DFT results

TiVCo2As2 [P-4m2] / PBEsol / min. optical phonon freq. at Γ (imag. as negative): 146.6 cm⁻¹
NaHS [I4/m], (001)-plane biaxial strain: +2.4%, cell clamped out of plane / PBEsol / min. optical phonon freq. at Γ (imag. as negative): 33.36 cm⁻¹ / relative permittivity εr (electronic contribution, averaged over directions): 3.637 / directionally averaged long-wavelength refractive index: 1.907 / birefringence (ne − no): -0.113
HgRbCsF₆ [P3m1] / r2SCAN / min. optical phonon freq. at Γ (imag. as negative): -111.1 cm⁻¹
ordered Zn₀.₂₅Cd₀.₇₅S₀.₅Te₀.₅ [Fmm2] / PET-OMAD-S (machine-learned potential) / min. optical phonon freq. at Γ (imag. as negative): 44.80 cm⁻¹
HgAg₂SiSeTe₃ [Cm] / r2SCAN / min. optical phonon freq. at Γ (imag. as negative): 21.99 cm⁻¹
Al₄Pt₃Co [R3], at 6 GPa / PBEsol / min. optical phonon freq. at Γ (imag. as negative): 104.3 cm⁻¹
ordered Hf₀.₅Ti₀.₅C [Pmmn] / PBEsol / min. optical phonon freq. at Γ (imag. as negative): 151.6 cm⁻¹ / electron-phonon coupling strength λ: 0.210 / electronic MFP λe (T = 300 K): 18.54 nm
AlB₂N₃ [P6₃mc], at 12 GPa / PBEsol / min. optical phonon freq. at Γ (imag. as negative): 112.9 cm⁻¹ / lattice thermal conductivity (κxx + κyy + κzz)/3 at 300 K: 151.8 W m-1 K-1 / lattice thermal conductivity κ⊥ (normal to c) at 300 K: 184.4 W m-1 K-1 / κL,c(300 K): 86.39 W m-1 K-1 / average lattice thermal conductivity of the isotopically pure crystal at 300 K: 163.7 W m-1 K-1
Ga₂Au₂YSr [P3̄m1] / MACE-MPA-0 (machine-learned potential) / min. optical phonon freq. at Γ (imag. as negative): 57.41 cm⁻¹
ordered CuGaSe₁.₅S₀.₅ [C2], at 1 GPa / HSE06 / min. optical phonon freq. at Γ (imag. as negative): 65.11 cm⁻¹
CrMnAl [I4mm] / MACE-MPA-0 (machine-learned potential) / min. optical phonon freq. at Γ (imag. as negative): 193.7 cm⁻¹
InSbS₄ [P2/m], under uniaxial strain of -0.5% in the [010] direction / HSE06+D3 / min. optical phonon freq. at Γ (imag. as negative): 73.07 cm⁻¹
SrBa₂B₂O₆ [C2/m] / SevenNet-0 (machine-learned potential) / min. optical phonon freq. at Γ (imag. as negative): 75.39 cm⁻¹
ordered Sn₀.₇Si₀.₃ [R3m] / GFN1-xTB (tight binding) / min. optical phonon freq. at Γ (imag. as negative): 24.73 cm⁻¹
HgAu₂Te₂ [Pmmn] / PBEsol / min. optical phonon freq. at Γ (imag. as negative): 14.42 cm⁻¹
Ba3Bi2 [P-3m1] / HSE06 / min. optical phonon freq. at Γ (imag. as negative): 49.32 cm⁻¹